Calculated properties

the second intermediate in the aqueous cleavage of the Si-O bond of Si(OH)3-OTi(OH)3 (a cluster model of a silicate of Ti) by acid hydrolysis with H3O⁺ (3 further explicit waters, etchant at 1 mol/L, associative path; at this point: adduct) was studied in B3LYP-D4/C-PCM, where its distance between the central Si and the leaving O equals 1.872 Å.

Within B3LYP-D4/C-PCM, the transition state in the aqueous cleavage of the Si-O bond of Si(CH3)3-OSi(OH)3 (a cluster model of a silylated oxide or low-k film) by HCl (3 further explicit waters, etchant at 1 mol/L, its parts already together, direct path with no adduct; at this point: Si-Cl forms, Si-O breaks and H transfer) is found to have a distance between the central Si and the leaving O of 1.920 Å, an absolute value of the imaginary frequency of 110 cm-1, an internuclear distance of the nascent Si–Cl bond of 2.813 Å and an angle between the forming bond and the leaving-group bond of 179 deg.

the second transition state in the aqueous cleavage of the Si-O bond of Si(OH)3-OTi(OH)3 (a cluster model of a silicate of Ti) by F⁻ (3 further explicit waters, etchant at 1 mol/L, associative path; at this point: Si-O breaks) was studied in B3LYP-D4/C-PCM, where its distance between the central Si and the leaving O equals 2.266 Å and its absolute value of the imaginary frequency equals 188 cm-1.

Within B3LYP-D4/C-PCM, the second transition state in the aqueous cleavage of the Si-O bond of SiF3-OSi(OH)3 (a cluster model of SiO2) by OH⁻ with N(CH3)4⁺ (3 further explicit waters, etchant at 1 mol/L, its parts already together, associative path; at this point: Si-O forms) is found to have a distance between the central Si and the leaving O of 1.696 Å, an absolute value of the imaginary frequency of 82 cm-1, an internuclear distance of the nascent Si–O bond of 3.011 Å and an angle between the forming bond and the leaving-group bond of 83 deg.

aqueous C6H18O3Si3 (SMILES C[Si]1(C)O[Si](C)(C)[O:2][Si:1](C)(C)O1, between its mapped atoms) (before any attack) was studied in B3LYP-D4/C-PCM, where its distance between the central Si and the leaving O equals 1.658 Å.

the second intermediate in the aqueous cleavage of the Si-O bond of Si(OH)-O at a corner of the prism Si6O9, on the edge between its two triangles, whose other corners bear H (a cluster model of SiO2) by water (helped by H3PO4) (3 further explicit waters, etchant at 1 mol/L, associative path; at this point: adduct) was studied in B3LYP-D4/C-PCM, where its distance between the central Si and the leaving O equals 1.675 Å.

the fifth transition state in the aqueous cleavage of the Si-O bond of Si(NH2)3-OSiH3 (a cluster model of silicon oxynitride) by water (helped by H3PO4) (3 further explicit waters, etchant at 1 mol/L, associative path; at this point: Si-O forms and H transfer) was studied in B3LYP-D4/C-PCM, where its distance between the central Si and the leaving O equals 1.640 Å, its absolute value of the imaginary frequency equals 95 cm-1, its internuclear distance of the nascent Si–O bond equals 2.830 Å and its angle between the forming bond and the leaving-group bond equals 167 deg.

Within B3LYP-D4/C-PCM, the aqueous Si–O cleavage intermediate of SiF$_{3}$-OSiF$_{3}$ (cluster model for SiO$_{2}$) with OH⁻ as the attacking species (3 further explicit waters, etchant at 1 mol/L, associative path; at this point: adduct) is found to have a distance between the central Si and the leaving O of 1.698 Å.

Within B3LYP-D4/C-PCM, the transition state in the aqueous cleavage of the Si-O bond of Si(CH3)3-OSi(OH)3 (a cluster model of a silylated oxide or low-k film) by HF with HCl (3 further explicit waters, etchant at 1 mol/L, its parts already together, direct path with no adduct; at this point: Si-F forms, Si-O breaks and 2 H transfers) is found to have a distance between the central Si and the leaving O of 1.945 Å, an absolute value of the imaginary frequency of 267 cm-1, an internuclear distance of the nascent Si–F bond of 2.137 Å and an angle between the forming bond and the leaving-group bond of 174 deg.

intermediate 2 of the aqueous SiF$_{3}$-OSiH$_{3}$ + HCl reaction (Si-O bond breaking, cluster model of SiO$_{2}$) (3 further explicit waters, etchant at 1 mol/L, its parts already together, associative path; at this point: adduct) was studied in B3LYP-D4/C-PCM, where its distance between the central Si and the leaving O equals 1.686 Å.

the transition state in the aqueous cleavage of the Si-O bond of Si(CH3)2F-OSiH3 (a cluster model of a low-k organosilicate) by HF with H3O⁺ (3 further explicit waters, etchant at 1 mol/L, its parts already together, direct path with no adduct; at this point: Si-F forms, Si-O breaks and 3 H transfers) was studied in B3LYP-D4/C-PCM, where its distance between the central Si and the leaving O equals 1.766 Å, its absolute value of the imaginary frequency equals 210 cm-1, its internuclear distance of the nascent Si–F bond equals 2.112 Å and its angle between the forming bond and the leaving-group bond equals 171 deg.

the transition state in the aqueous cleavage of the Si-O bond of Si(CH3)-O at a corner of the cage Si4O6, whose other corners bear H (a cluster model of a low-k organosilicate) by water (helped by H3PO4) (3 further explicit waters, etchant at 1 mol/L, direct path with no adduct; at this point: Si-O forms, Si-O breaks and 4 H transfers) was studied in B3LYP-D4/C-PCM, where its distance between the central Si and the leaving O equals 2.052 Å, its absolute value of the imaginary frequency equals 413 cm-1, its internuclear distance of the nascent Si–O bond equals 1.880 Å and its angle between the forming bond and the leaving-group bond equals 179 deg.

Within B3LYP-D4/C-PCM, the first intermediate in the aqueous cleavage of the Si-O bond of Si(OH)2(O⁻)-OSiH3 (a cluster model of SiO2 in an alkali) by HF with H3O⁺ (3 further explicit waters, etchant at 1 mol/L, its parts already together, associative path; at this point: adduct) is found to have a distance between the central Si and the leaving O of 1.766 Å, an interatomic distance between Si and F in the new bond of 1.745 Å and a new bond–leaving group bond angle of 180 deg.

Within ωB97X-D3(BJ), the transition structure for gas-phase silyl-group transfer between Nb(CH$_{3}$O)$_{5}$ and Si$_{2}$H$_{6}$ to form Nb(CH$_{3}$O)$_{4}$(SiH$_{3}$) and SiH$_{3}$OCH$_{3}$ (on the singlet potential energy surface) is found to have a distance between the Si and O atoms of the bond being made of 1.81 Å and a BO_Mayer(Si–O) of the forming bond of 0.61.

Within B3LYP-D4/C-PCM, the first transition state in the aqueous cleavage of the Si-O bond of SiF3-OSi(CH3)3 (a cluster model of a silylated oxide or low-k film) by H3PO4 (3 further explicit waters, etchant at 1 mol/L, associative path; at this point: Si-O forms) is found to have a distance between the central Si and the leaving O of 1.602 Å, an absolute value of the imaginary frequency of 123 cm-1, an internuclear distance of the nascent Si–O bond of 2.299 Å and an angle between the forming bond and the leaving-group bond of 85 deg.

the first reaction intermediate formed when HF breaks the Si-O bond of Si(OSiH$_{3}$)$_{3}$-OSiH$_{3}$ (a model cluster for SiO$_{2}$) in water (3 further explicit waters, etchant at 1 mol/L, associative path; at this point: adduct) was studied in B3LYP-D4/C-PCM, where its distance between the central Si and the leaving O equals 1.762 Å, its interatomic distance between Si and F in the new bond equals 1.769 Å and its new bond–leaving group bond angle equals 178 deg.

the first transition state in the aqueous cleavage of the Si-O bond of SiH-O at a corner of the cage Si4O6, whose other corners bear H (a cluster model of hydrogen silsesquioxane) by HF (3 further explicit waters, etchant at 1 mol/L, associative path; at this point: Si-F forms and H transfer) was studied in B3LYP-D4/C-PCM, where its distance between the central Si and the leaving O equals 1.676 Å, its absolute value of the imaginary frequency equals 179 cm-1, its internuclear distance of the nascent Si–F bond equals 2.340 Å and its angle between the forming bond and the leaving-group bond equals 83 deg.

Within B3LYP-D4/C-PCM, the transition state in the aqueous cleavage of the Si-O bond of Si(CH3)3-OH (a cluster model of a low-k organosilicate) by HF with H3O⁺ (3 further explicit waters, etchant at 1 mol/L, its parts already together, direct path with no adduct; at this point: Si-F forms, Si-O breaks and 3 H transfers) is found to have a distance between the central Si and the leaving O of 1.900 Å, an absolute value of the imaginary frequency of 229 cm-1, an internuclear distance of the nascent Si–F bond of 2.218 Å and an angle between the forming bond and the leaving-group bond of 177 deg.

Within B3LYP-D4/C-PCM, the first transition state in the aqueous cleavage of the Si-O bond of SiH2(OSiH3)-OSiH3 (a cluster model of hydrogen silsesquioxane) by water (3 further explicit waters, in pure water, associative path; at this point: Si-O forms) (remark: the vibrations don't confirm a saddle) is found to have a distance between the central Si and the leaving O of 1.657 Å, an absolute value of the imaginary frequency of 26 cm-1, an internuclear distance of the nascent Si–O bond of 2.232 Å and an angle between the forming bond and the leaving-group bond of 84 deg.

the second intermediate in the aqueous cleavage of the Si-O bond of Si(OSiH3)(OH)2-OSiH3 (a cluster model of SiO2) by acid hydrolysis with H3O⁺ (3 further explicit waters, etchant at 1 mol/L, associative path; at this point: adduct) was studied in B3LYP-D4/C-PCM, where its distance between the central Si and the leaving O equals 1.934 Å.

Within B3LYP-D4/C-PCM, the first reaction intermediate formed when HF breaks the Si-O bond of Si(OH)$_{3}$-OSiH$_{3}$ (a model cluster for SiO$_{2}$) in water (1 further explicit water, etchant at 1 mol/L, associative path; at this point: adduct) is found to have a distance between the central Si and the leaving O of 1.653 Å, an interatomic distance between Si and F in the new bond of 1.700 Å and a new bond–leaving group bond angle of 95 deg.

Within ωB97X-D3(BJ), gaseous Si(OEt) (name: ethoxosilicon) is found to have a Si–O distance of 1.637 Å.

Within B3LYP-D4/C-PCM, the second intermediate in the aqueous cleavage of the Si-O bond of Si(OSiH3)F2-OSiH3 (a cluster model of SiO2) by water (helped by HF) (3 further explicit waters, etchant at 1 mol/L, associative path; at this point: adduct) is found to have a distance between the central Si and the leaving O of 1.673 Å.

Within B3LYP-D4/C-PCM, the first intermediate in the aqueous cleavage of the Si-O bond of Si(OCH2CH3)3-OCH2CH3 by water (3 further explicit waters, in pure water, associative path; at this point: adduct) is found to have a distance between the central Si and the leaving O of 2.152 Å.

Within B3LYP-D4/C-PCM, the first transition state in the aqueous cleavage of the Si-O bond of Si(OH)F2-OSi(OH)3 (a cluster model of SiO2) by HF2⁻ with NH4⁺ (3 further explicit waters, etchant at 1 mol/L, its parts already together, associative path; at this point: Si-F forms) is found to have a distance between the central Si and the leaving O of 1.606 Å, an absolute value of the imaginary frequency of 207 cm-1, an internuclear distance of the nascent Si–F bond of 2.245 Å and an angle between the forming bond and the leaving-group bond of 84 deg.

the fourth transition state in the aqueous cleavage of the Si-O bond of Si(OSiH3)2Cl-OSiH3 (a cluster model of SiO2) by water (helped by H3PO4) (3 further explicit waters, etchant at 1 mol/L, associative path; at this point: Si-O breaks) was studied in B3LYP-D4/C-PCM, where its distance between the central Si and the leaving O equals 2.296 Å and its absolute value of the imaginary frequency equals 126 cm-1.

the intermediate in the aqueous cleavage of the Si-O bond of Si(OH)3-OSi(OH)3 (a cluster model of SiO2) by water (no further explicit waters, etchant at 1 mol/L, associative path; at this point: adduct) was studied in B3LYP-D4/C-PCM, where its distance between the central Si and the leaving O equals 1.737 Å.

the INT2 structure on the aqueous-phase pathway for Si–O scission of SiF$_{3}$-OSi(OH)$_{3}$ (a molecular model of SiO$_{2}$) by the NH$_{2}$O⁻ anion (3 further explicit waters, etchant at 1 mol/L, associative path; at this point: adduct) was studied in B3LYP-D4/C-PCM, where its distance between the central Si and the leaving O equals 1.762 Å.

the first transition state in the aqueous cleavage of the Si-O bond of Si(CH3)3-OH (a cluster model of a low-k organosilicate) by F⁻ (3 further explicit waters, etchant at 1 mol/L, associative path; at this point: Si-F forms) was studied in B3LYP-D4/C-PCM, where its distance between the central Si and the leaving O equals 1.771 Å, its absolute value of the imaginary frequency equals 116 cm-1, its internuclear distance of the nascent Si–F bond equals 2.398 Å and its angle between the forming bond and the leaving-group bond equals 175 deg.

the second intermediate in the aqueous cleavage of the Si-O bond of Si(OSiH3)F2-OSiH3 (a cluster model of SiO2) by water (helped by ethylenediamine) (3 further explicit waters, etchant at 1 mol/L, associative path; at this point: adduct) was studied in B3LYP-D4/C-PCM, where its distance between the central Si and the leaving O equals 1.661 Å.

the first intermediate in the aqueous cleavage of the Si-O bond of Si(OSiH3)2(OCH3)-OSiH3 (a cluster model of SiO2) by water (3 further explicit waters, in pure water, associative path; at this point: adduct) was studied in B3LYP-D4/C-PCM, where its distance between the central Si and the leaving O equals 1.653 Å.

the second transition state in the aqueous cleavage of the Si-O bond of Si(CH=CH2)(OH)2-OSiH3 (a cluster model of a low-k film or a silane's monolayer) by water (helped by H3PO4) (3 further explicit waters, etchant at 1 mol/L, associative path; at this point: H transfer) was studied in B3LYP-D4/C-PCM, where its distance between the central Si and the leaving O equals 1.805 Å and its absolute value of the imaginary frequency equals 498 cm-1.